DFT results

With PBEsol, we obtain for Sc2InN3 (P-3m1) a volume of 11.7 Å³/atom.
Calculations on Ru2Cu3Al3 (P-6m2) with PBEsol yield a volume of 14.2 Å³/atom.
With rigid-ion Morse (force field), we obtain for orthorhombic ZrGe3O8 (C222, no. 21) ((001) biaxial strain, ε = -0.5%) a volume of 11.2 Å³/atom.
With LDA, we obtain for trigonal In2PI (P3m1, no. 156) (6 GPa) a volume of 24.0 Å³/atom.
Calculations on tetragonal niobium disulfide (P42/mnm, no. 136) with PBEsol yield a volume of 19.8 Å³/atom.
Calculations on rhombohedral Li2TaNbO6 (R3, no. 146) (-1.5% uniaxial deformation along [0001]) with PBEsol yield a volume of 10.4 Å³/atom.
Calculations on orthorhombic AlB2N3 (Fmm2, no. 42) (3 GPa) with r2SCAN+rVV10 yield a volume of 9.4 Å³/atom.
With MACE-MPA-0 (machine-learned potential), we obtain for orthorhombic Sr2HfPbO6 (Pmm2, no. 25) a volume of 15.1 Å³/atom.
Calculations on Ru2CoNiSi8 (R-3m) with SevenNet-0 (machine-learned potential) yield a volume of 14.2 Å³/atom.
With PBEsol, we obtain for C2Si3 (R3m) a volume of 11.8 Å³/atom.
With MACE-MPA-0 (machine-learned potential), we obtain for rhombohedral GaAlPSb (R3m, no. 160) ((0001) biaxial strain, ε = +2%) a volume of 25.5 Å³/atom.
With PET-MAD-S 1.6 (machine-learned potential), we obtain for tetragonal PbSn4Se5 (I4/mmm, no. 139) a volume of 27.9 Å³/atom.